Formula	Case	Method	Remark	Result
bare α-Al2O3(0001)	Cl atom (bonded to W; Cl-W 2.27 Å) of intact adsorbed WOCl4, coverage 0.73 per nm²	r2SCAN ΔSCF on r2SCAN+rVV10 geometries	not checked against measurements; partly dissociated, with a bond stretched by over 18%; at best metastable, as a reacted form is lower; a bond of the surface opens; less sure, as electrons probably drifted into a level that the hole pulls down	core-level Cl 2p3/2 binding-energy shift (relative to Cl bonded to W in gaseous WOCl4) -1.23 eV; final-state (screening) part of the Cl 2p3/2 shift (relative to Cl bonded to W in gaseous WOCl4) -1.08 eV
a free-standing (001) film of 6 cation layers cut from polar orthorhombic (Pca21) HfO2	polar axis c, with 1 × (O replaced by 2 F) on each face per 26 Å² cell, faces named by its polarization as cut	LDA on r2SCAN+rVV10 geometries	not checked against measurements; the film left that phase as it relaxed, and what it became depends on the search	excess energy per surface area (mean of both faces, relative to the crystal and free HF and H2O at 0 K) -0.032 J/m²; energy relative to the bulk monoclinic (P21/c) phase and free HF and H2O at 0 K 39.9 meV per cation; vacuum level at the polarization's positive face minus that at its negative face 0.00 eV
reaction WF6(g) + 3 H2O(g) → W(cr) + 3/2 O2(g) + 6 HF(g)	-	ωB97M-V with measured sublimation enthalpies	this method missed its lab check	reaction enthalpy at 298 K 9.22 eV
La2Si2O7 in the amorphous state	reaction La-O + NH3 → La-NH2 + H-O of one molecule with one La-O bond, at a 2.43 Å La–O bond taken as representative, attacked La coordinated to 8 O, leaving O to 1 Si and 2 La at angles of 108° and 157° to the bond, FS	r2SCAN+rVV10	a learned potential made the glass; other bonds change too	distance from the attacked La to the leaving O 3.76 Å; distance from the attacked La to the molecule's N 2.78 Å; distance from the molecule's N to the transferred H 3.82 Å; distance from the leaving O to the transferred H 1.01 Å